Calculated properties

We ran r²SCAN on alpha-PbO2 (Pbcn) (-1.6% uniaxial strain along [100]) and found that its first-shell Pb bond distance (max.) is 2.233 Å and its average transverse strain is 0.749 %. We ran r²SCAN on SnPbGe4Si10 (Amm2) (+0.75% biaxial strain in the (010) plane) and found that its first-shell Pb bond distance (max.) is 2.628 Å and its out-of-plane strain normal to (010) is -0.334 %.